Formula, Case, Method, Remark, E_VBM − E_vac for the upper half of the slab [eV], CBM of the slab's upper half vs. vacuum [eV]
"hydroxylated monoclinic ZrO2(001) surface bearing 7.5 bridging OH/nm², after 3.7 OH/nm² were substituted by Cl", 1.07 nm² cell, HSE06//r²SCAN+rVV10, -, -8.21, -3.19
"GaN(10-10) with one F on each top Ga and one H on each top N, after 1.0 N per nm² are each replaced by 3 F", 0.99 nm² cell, HSE06//r²SCAN+rVV10, "a rebuilt layer, which a real surface needn't reach", -8.65, -5.17
"initially bare diamond(100), with symmetric dimers (2×1), after adsorbing 7.9 HCl per nm²", 1.01 nm² cell, r²SCAN+rVV10, r2SCAN+rVV10's magnetism here may be an artefact; this method missed its lab check on level shifts, -6.58, -1.57
initially clean GaAs(110) with 0.7 adsorbed HBr molecules per nm², 1.35 nm² cell, r²SCAN+rVV10, this method missed its lab check on level shifts, -5.42, -4.27